Cr$_3$C$_2$ (chrome carbide) (space group No. 63), W$_{\mathrm{Cr}}$ (site 1 of 2), sublattice concentration 1/18 / DFT-PBEsol / substitution energy 0.9 eV
Y$_2$RuIr$_3$Si$_4$ (space group No. 115), Sn$_{\mathrm{Si}}$ (site 2 of 3), sublattice concentration 1/16 / PET-OMAD-S (machine-learned potential) / substitution energy 1.5 eV